Computed values

| Crystal | Functional | Remark | Rate per path of descending the step by exchange (25 °C) [s⁻¹] | Rate per path of descending the step by exchange (100 °C) [s⁻¹] | Rate per path of descending the step by exchange (250 °C) [s⁻¹] | Rate per path of descending the step by exchange (400 °C) [s⁻¹] |
|---|---|---|---|---|---|---|
| isolated Ru adatom on Au(111) at an A step (square microfacet) | transition-state theory on r²SCAN+rVV10 | this method missed its lab check on barriers; the adatom is metastable, as it's lower once it enters or rearranges the surface; the prefactor is assumed, and may be tenfold off; only a scale, as the barrier is under 3 kT | 1.5e+12 | 1.6e+12 | 1.8e+12 | 1.9e+12 |
| isolated Mn adatom on Al(111) at an A step (square microfacet) | transition-state theory on RPBE with r²SCAN+rVV10's prefactor | the same calculation in r2SCAN+rVV10 missed its lab check on barriers; the adatom is metastable, as it's lower once it enters or rearranges the surface; the prefactor is assumed, and may be tenfold off; only a scale, as the barrier is under 3 kT | 2.1e+12 | 2.1e+12 | 2.1e+12 | 2.1e+12 |
| isolated Sn adatom at a close-packed step edge of V(110) | transition-state theory on RPBE with PBEsol's prefactor | the same calculation in r2SCAN+rVV10 missed its lab check on barriers; the prefactor is assumed, and may be tenfold off | 2.6e+07 | 2.1e+08 | 2.4e+09 | 9.1e+09 |